formula, space group, theory, maximum polar-mode LO frequency ωLO [cm^-1]
trigonal AlGaAg₂O₄, P3̄m1, DFT-r2SCAN, 792
monoclinic VZrO₄, C2/m, r2SCAN+U and HSE06, 1025
triclinic SrCr₂P₄O₁₄, P1̄, r2SCAN+U and HSE06, 1282
MgIn2F4, C2/c, DFT-r2SCAN, 479
monoclinic YLaS₃, P2₁/m, DFT-r2SCAN, 349
hexagonal Na₃As, P6₃/mmc, DFT-r2SCAN, 224
orthorhombic VSr₂O₄Cl, Pbcm, DFT-r2SCAN, 916
orthorhombic Nb₃CaO₆, Immm, PBEsol+U, 690
hexagonal BiPO₄, P3₁21, DFT-r2SCAN, 1136
Ag4HgSi2S7, Cc, DFT-r2SCAN, 576
matlockite-type GdOCl, -, r2SCAN and HSE06, 566
santite (KB₅O₆(OH)₄·2H₂O), -, r2SCAN and r2SCAN+rVV10, 3557
orthorhombic TlCsBr₄, P2₁2₁2₁, r2SCAN and r2SCAN+rVV10, 210
monoclinic Zr₃Ba₂O₈, C2/m, DFT-r2SCAN, 649
monoclinic TiCoY₂O₆, P2₁/c, r2SCAN+U and HSE06, 716
ScInSe2, R-3m, r2SCAN and r2SCAN+rVV10, 296
rhombohedral Ga₄CdP₄S, R3m, DFT-r2SCAN, 390
sodalite-type Al₆Ca₄O₁₃, -, DFT-r2SCAN, 907
double perovskite RuHoBa₂O₆, -, r2SCAN and HSE06, 718
RhTeCl, C2/m, r2SCAN and r2SCAN+rVV10, 258
LuWO4, P2/c, r2SCAN+U and HSE06, 828
C8H8Cl2CoN4, I4122, r2SCAN+rVV10 and HSE06, 3224
monoclinic As₂S₅, C2/c, r2SCAN and r2SCAN+rVV10, 539
trigonal PdRb₂C₂, P3̄m1, DFT-r2SCAN, 510
RbAuI3, C2/m, r2SCAN and r2SCAN+rVV10, 195
rhombohedral GaBiO₃, R3c, DFT-r2SCAN, 616
orthorhombic Mo₂CaO₄, Pmmn, r2SCAN+U and HSE06, 625
GaCr(BO3)2, R-3, r2SCAN+U and HSE06, 1412
monoclinic ordered Mg₀.₅Cd₀.₅Se, Cm, r2SCAN and r2SCAN+rVV10, 322
ZnCr2O7, P21, DFT-r2SCAN, 1085
monoclinic Co₂Na₇RbO₆, C2/m, r2SCAN and HSE06, 697
orthorhombic ZrZnCa₂S₅, Cmc2₁, DFT-r2SCAN, 366